DFT results

Q: What does RPBE//rev-vdW-DF2 give for the reaction Ti(N(CH3)2)3(Cp)* → Ti(cyclo[CCHCHCHCH])(N(CH3)2)3* + H* on Si-terminated C54-TiSi2(111) precovered with 2.8 (Cp) per nm² (1.82 nm² of surface per periodic cell) (remark: the reactant is unbound in this method, so this means little)?
A: The activation energy from the adsorbed reactant is 3.07 eV.